Computed values

Task: estimate the one-shot HSE06 on r²SCAN+rVV10 orbitals and geometries result for an unsupported (011) nanosheet comprising 8 cationic layers of orthorhombic Pca21-Hf0.5Zr0.5O2 (P ∥ c, alternating Hf/Zr planes, 1×2 cell, 3 OH⁻ (+ face) and 3 H⁺ (− face) adsorbed per 75 Å²) (remark: not checked against measurements; it may have no barrier to the lower form; sensitive to the arrangement of H; only metastable; the k-mesh can miss a band edge).
Answer: Eea relative to the bulk conduction-band edge (positively polarised face) 1.80 eV and EA (bulk band edge, negative polar face) 1.72 eV

Task: estimate the rev-vdW-DF2 result for an adlayer of Me-amd on Ni/Si-terminated NiSi(010) (axes b < a < c) (1.16 nm² cell, Me-amd: N,N'-dimethylacetamidinate) (remark: not checked against measurements).
Answer: mean formation energy per adsorbate at 0.9 per nm², referenced to CH4(g), NH3(g) and H2(g) 2.19 eV, mean formation energy per adsorbate at 1.7 per nm², referenced to CH4(g), NH3(g) and H2(g) 2.33 eV, mean formation energy per adsorbate at 2.6 per nm², referenced to CH4(g), NH3(g) and H2(g) 2.47 eV and mean formation energy per adsorbate at 3.5 per nm², referenced to CH4(g), NH3(g) and H2(g) 2.84 eV

Task: estimate the r²SCAN+rVV10 result for benzotriazole adsorbed on bare α-MoO3(010) (molecular adsorption, coverage 0.77 nm⁻²) (remark: the gap nearly closes, so it's sensitive to the cell and method).
Answer: E_slab+ads − E_slab − E_ads,free -0.46 eV

Q: What does rev-vdW-DF2 give for the H-transfer step from adsorbed CHC(C)NH2 to the Co(0001) surface, CHC(C)NH2* → CC(C)NH2* + H*?
A: The C–H distance in the transition state, breaking bond is 1.70 angstrom, the transition-state imaginary-mode wavenumber with immobile slab atoms, sign dropped is 756 cm⁻¹, the net adsorbate charge at the transition state from Bader analysis is -0.91 e and the change in forward activation energy on including zero-point energy is -0.14 eV.